At the r2SCAN0 level, a Sc_Ba center in tetragonal barium peroxide (I4/mmm) (8.33% Sc) shows a calculated max. energy gap near EF of 3.895 eV, a calculated HOMO-LUMO energy gap ΔEHL of 3.895 eV, a total spin moment per cell of 1 μB and a maximum spin magnetic moment on a single atom of 0.745 μB. According to r2SCAN0, a v_O× center in Mg2ZrO4 (Fd-3m) (28-atom cell) has a calculated max. energy gap near EF of 3.464 eV and a calculated HOMO-LUMO energy gap ΔEHL of 3.391 eV. According to MN15, ZrSn2S5Se (Cm) has a calculated max. energy gap near EF of 2.581 eV and a calculated HOMO-LUMO energy gap ΔEHL of 2.581 eV. According to HSE06, BiTeO4 (P1) has a calculated max. energy gap near EF of 3.854 eV and a calculated HOMO-LUMO energy gap ΔEHL of 3.854 eV. Measurements on AlP (F-43m) find a band gap of 2.5 eV (300 K). At the AK13 level, zinc-blende AlP (F-43m) shows a calculated max. energy gap near EF of 2.991 eV and a calculated HOMO-LUMO energy gap ΔEHL of 2.991 eV. In experiments on undoped ZnTe (sphalerite, F-43m), the band gap is 2.2 eV. At the HSE06 level, a Co_Zn center in zinc telluride (ZnTe) (1 in 27) (remark: doubtful: the step to a band edge, which was taken from another method's bands, may not hold here) shows a calculated max. energy gap near EF of 2.028 eV and a calculated HOMO-LUMO energy gap ΔEHL of 2.028 eV. According to HSEsol, Sr2HfSnO6 (P21/c) has a calculated max. energy gap near EF of 5.837 eV and a calculated HOMO-LUMO energy gap ΔEHL of 5.837 eV. At the EV93 level, a v_Lu× center in LuSi2NbO8 (I-4) (60-atom cell) shows a calculated max. energy gap near EF of 2.406 eV and a calculated HOMO-LUMO energy gap ΔEHL of 0.116 eV.